{"formula": "restructured form of amorphous Al2O3 with F", "case": "one impact of a neutral 25 eV H atom, incident along the normal, aimed at a point 0.1 Å from the highest Al atom, on a line that passes 0.84 Å from F 1.3 Å above the top and 0.10 Å from Al at the top, slab at 0 K, depths below the host's highest atom, negative above it", "xc": "r2SCAN molecular dynamics", "remark": "one trajectory, not a mean; a learned potential made the glass", "nearest-neighbor distance of the projectile at t = 0.1 fs [Å]": 2.84, "nearest-neighbor distance of the projectile at t = 1 fs [Å]": 2.24, "nearest-neighbor distance of the projectile at t = 2 fs [Å]": 1.68, "nearest-neighbor distance of the projectile at t = 2.9 fs [Å]": 1.18, "nearest-neighbor distance of the projectile at t = 3.8 fs [Å]": 0.89, "nearest-neighbor distance of the projectile at t = 4.9 fs [Å]": 0.91}
{"formula": "bare p(2×2)-reconstructed Si0.5Ge0.5(100) surface with buckled dimers", "case": "one impact of a neutral 50 eV Ar atom, incident along the normal, aimed at a point 0.1 Å from the middle of the widest gap between the top atoms, on a line that passes 0.51 Å from Ge 2.9 Å below the top and 1.52 Å from Ge 4.3 Å below the top, slab at 0 K, depths below the host's highest atom, negative above it", "xc": "r2SCAN molecular dynamics", "remark": "one trajectory, not a mean", "nearest-neighbor distance of the projectile at t = 28.8 fs [Å]": 1.40, "nearest-neighbor distance of the projectile at t = 53.6 fs [Å]": 1.87, "nearest-neighbor distance of the projectile at t = 85.5 fs [Å]": 2.66, "nearest-neighbor distance of the projectile at t = 115.4 fs [Å]": 3.15, "nearest-neighbor distance of the projectile at t = 144.4 fs [Å]": 4.22}